## wurtzite aluminium nitride in P6₃mc, germanium substituting for aluminum paired with yttrium substituting for aluminum, charge 0, spin 1/2, about C1 symmetry, nucleus: Al with 4 N at 1.83 to 1.91 Å, 3.19 Å from the atom with the most spin
HSE06 hybrid DFT results
remark: this charge is never the stable one; the isotropic part lacks core polarization
smallest-magnitude principal component of A(²⁷Al): 9.08 MHz
intermediate-magnitude principal value of the ²⁷Al hyperfine tensor: 9.67 MHz
principal ²⁷Al hyperfine coupling of largest magnitude: 13.5 MHz

## sapphire (aluminum(III) oxide), chromium substituting for aluminum, charge -2, spin 5/2, about C3 symmetry, nucleus: Al with 6 O at 1.78 to 2.02 Å, 3.01 Å from the atom with the most spin, mean of 3 alike
HSE06 hybrid DFT results
remark: the isotropic part lacks core polarization
smallest-magnitude principal component of A(²⁷Al): 0.02 MHz
intermediate-magnitude principal value of the ²⁷Al hyperfine tensor: 0.34 MHz
principal ²⁷Al hyperfine coupling of largest magnitude: 2.22 MHz